First-principles data

bare Mo(110), reaction Ru(tmm)(CO)3 → Ru(tmm)(CO)2* + CO* (Ru(tmm)(CO)3 = tricarbonyl(trimethylenemethane)ruthenium) at a full inhibitor layer of (dimethylamino)trimethylsilane (bound by SiMe3(NMe2) → SiC5H14N* + ½ H2; 2.0 per nm²), less one molecule per cell,, 1.54 nm² cell by optB88-vdW//r2SCAN+rVV10 (remark: not checked against measurements; from a constrained structure, not a true saddle) -> apparent barrier (transition state vs. separated reactants) -4.42 eV, surface reaction barrier starting from the adsorbed state 0.46 eV, ΔETS, inhibited minus uninhibited surface, each at its best site 0.07 eV
Hf₀.₅Zr₀.₅O₂ in the tetragonal P42/nmc structure with Lu replacing 12.5% of the cations, charge-balanced by vacancies on 3.12% of the O sites, cell and ions relaxed to zero stress, single Hf₁₄Zr₁₄Lu₄O₆₂ SQS cell by DFT (r2SCAN) (remark: not checked against measurements) -> minimum pseudocubic lattice parameter 5.109 Å, intermediate-length cell edge in the pseudocubic setting 5.124 Å, longest pseudocubic lattice parameter 5.139 Å
dicobalt hexacarbonyl tert-butylacetylene adsorbed on Ir(111), with a quarter layer of O in fcc hollows (2×2), coverage 0.98 per nm², intact by rev-vdW-DF2 (remark: at best metastable, as a reacted form is lower in r2SCAN+rVV10) -> shortest bond length between an C atom of the adsorbate and an Ir atom of the surface 2.08 Å
intermetallic LiRhSn₄ (space group I4/mcm), cell and coordinates from the r²SCAN meta-GGA by DFT (r2SCAN) -> vF (Fermi-surface average) 7.53 ×10⁵ m/s
Sigma 17 (410)[001] symmetrical tilt GB in MgO with the NaCl structure by DFT (r2SCAN) (remark: from thin grains and few k-points, so it can be tenths of an eV off) -> position of the highest occupied level relative to the bulk valence band edge 0.01 eV, lowest unoccupied level with respect to the bulk conduction band bottom -1.53 eV
amorphous mixed oxide of indium, gallium and zinc in the atomic proportions 10:1:1, O atom (bonded to 4 In; 3.00 Å from the defect) at an O vacancy (charge 0; the missing O was bonded to 3 In; nearest metals In at 1.4 Å, In at 2.1 Å, In at 2.2 Å, In at 3.2 Å and In at 3.6 Å) by DFT (r2SCAN) (remark: such values missed their lab check; a learned potential made the glass) -> nuclear quadrupole coupling constant C_Q of ¹⁷O -1.32 MHz, asymmetry parameter of the nuclear quadrupole interaction 0.80
gaseous Zr(OMe)⁺, triplet, cation of: methoxozirconium by ωB97X-D3(BJ) -> ZPE 1.139 eV, lowest harmonic vibrational wavenumber 174 1/cm, highest normal-mode frequency (harmonic) 3192 1/cm
clean copper (111) surface, reaction [C2H5O]* + HfCp(NMe2)3 → NMe2* + [C2H5O]Hf(C5H5)(NMe2)2 (HfCp(NMe2)3 = (cyclopentadienyl)tris(dimethylamido)hafnium) at a full inhibitor layer of ethanol (bound by EtOH → C2H5O* + ½ H2; 4.7 per nm²), 1.48 nm² periodic slab model by r2SCAN+rVV10 (remark: not checked against measurements) -> reaction energy from the separated reactants to the adsorbed products 0.07 eV
interstitial O at the asymmetric 86° grain boundary (8 -9 1 5)/(4 -3 -1 -15) in hcp Ru, site ranked 2 of 143 from the most stable by a learned potential, 0.97 solute atoms per nm² by DFT (PBEsol) (remark: not checked against measurements) -> E_seg relative to the most stable site in bulk Ru (negative if bound) -2.21 eV
entrance-channel complex of the gas-phase MoCl₄ + NH₃ → MoH(NH₂)Cl₄ oxidative addition, triplet state by r2SCAN-D4//ωB97X-D3(BJ) (remark: not checked against measurements) -> relative enthalpy ΔH at 298 K (isolated reactants taken as zero) -102.3 kJ/mol
MoCl5 adsorbed on Si-terminated Mo3Si(110) precovered with 5.2 I per nm², 1.35 nm² cell by optB88-vdW//rev-vdW-DF2 (remark: the same calculation in rev-vdW-DF2 missed its lab check on clean surfaces; an adsorbed state may be short-lived; it may split as it lands; it binds differently on the clean surface) -> shift in adsorption energy vs. the clean surface (positive if weaker) 1.78 eV
2×1-reconstructed Si(001), otherwise H-terminated, reaction Cl* + H* → HCl(g) (recombinative desorption) at neighbouring atoms of two dimers in one row (Si-Cl and Sn-H), 2.36 nm² simulation cell by r2SCAN+rVV10 (remark: the saddle may be that of another motion) -> transition-state interatomic distance of the Cl–H bond made in the reaction 1.29 Å, d(Sn–H) at the TS (bond cleaved) 5.14 Å, d(Si–Cl) at the TS (bond cleaved) 2.76 Å, lower bound on the magnitude of the imaginary frequency at the transition state 137 1/cm
the gas-phase reaction Mg(dmae)2 → Mg(dmae) + dmae, dmae: 2-dimethylaminoethoxo by PBE0-D3(BJ) (remark: not checked against measurements) -> BDE at 298 K 454.5 kJ/mol, reaction entropy at 298 K and 1 bar 217 J/(mol K)
Ti₅Si₃ (pentatitanium trisilicide) (space group P6₃/mcm), Ti excess of 0.2 at.% by PBEsol + dilute-defect thermodynamics (remark: the same calculation in r2SCAN missed its lab check on diffusion in compounds; a lower path may exist) -> in-plane (⟂ c) effective diffusion activation energy at 300 °C, Si vacancy mechanism, including formation and migration terms 5.29 eV, effective activation energy for diffusion in the basal plane via the Si antisite-vacancy pair at 300 °C (formation + migration) 10.89 eV, effective activation energy for diffusion in the basal plane via the Ti antisite-vacancy pair at 300 °C (formation + migration) 4.23 eV, Ea,eff(Si_i, basal, 300 °C), formation + migration 6.95 eV, Ea,eff(Ti_i, basal, 300 °C), formation + migration 4.56 eV
bare TiN(100), reaction [C4H9S]* + Ru(tmm)(CO)3 → [C4H9S]Ru(tmm)(CO)2* + CO (Ru(tmm)(CO)3 = tricarbonyl(trimethylenemethane)ruthenium) at a full inhibitor layer of butanethiol (bound by BuSH → C4H9S* + ½ H2; 5.6 per nm²), 1.78 nm² cell by optB88-vdW//r2SCAN+rVV10 (remark: not checked against measurements; from a constrained structure, not a true saddle; the reference layer relaxed to a lower form) -> apparent barrier (transition state vs. separated reactants) 4.70 eV
α-cristobalite SiO₂(101) surface with 4.9 single silanols/nm², etch step (*O)3Si(CH3) + HCl(g) → (*O)3SiCl + CH4(g) (HCl replacing CH3), lateral cell size: 1.63 nm² by transition-state theory on r2SCAN+rVV10 (remark: this method missed its lab check on barriers) -> common logarithm of the rate in s⁻¹ per empty site for crossing the barrier from the gas at 1 Torr and 25 °C -24.6, common logarithm of the rate in s⁻¹ per empty site for crossing the barrier from the gas at 1 Torr and 250 °C -12.8, common logarithm of the rate in s⁻¹ per empty site for crossing the barrier from the gas at 1 Torr and 600 °C -6.5, log10(k/s⁻¹) for barrier crossing from the adsorbed state at 25 °C -20.8, log10(k/s⁻¹) for barrier crossing from the adsorbed state at 250 °C -6.5, log10(k/s⁻¹) for barrier crossing from the adsorbed state at 600 °C 1.1